According to PET-MAD-S 1.6 (machine-learned potential), AgRu (space group Pm-3m) (remark: without LO-TO splitting) has a highest Γ-point phonon frequency of 219 cm⁻¹.
At the r2SCAN meta-GGA level, As₄Au₂Ba₃Zn₂ (space group P-3m1) shows a formation energy from the elements of -0.94 eV per atom.
According to r2SCAN+D3(BJ), ScSb2Se2S2Br (space group C2/m) (+2% uniaxial strain along [010]) has a lattice parameter a of 12.44 Å, a b of 3.880 Å, a lattice parameter c of 9.273 Å, a ρ_calc of 4.890 g cm⁻³, a nearest-neighbor distance averaged over all atoms of 2.693 Å and a shortest Se nearest-neighbour distance of 2.690 Å.
According to r2SCAN meta-GGA, La₂Mn₂O₃S₂ (space group I4/mmm) (remark: not the ground state) has a maximum atom-resolved spin moment of 4.200 μB.
According to AM05, CdO₃Sr₂ (space group Imm2) (remark: doubtful: it includes the strain energy of another functional's geometry) has a formation energy from the elements of -2.11 eV per atom.
At the HSE06 hybrid DFT level, FeIrSi₂ (space group P4/mmm) shows a theoretical energy band gap of 0.00 eV.
At the r2SCAN meta-GGA level, S₂Se₂TeZn₅ (space group R3m) shows a lattice parameter a of 3.992 Å, a lattice parameter c of 49.01 Å, a ρ_calc of 4.984 g cm⁻³ and a nearest-neighbor distance averaged over all atoms of 2.402 Å.
At the HSE06 hybrid DFT level, PPt₅Ti (space group P4/mmm) (strained +1.5% in shear between [110] and [001]) shows a lowest Γ-point phonon frequency excluding acoustic modes (imaginary reported as negative) of 71.20 cm⁻¹.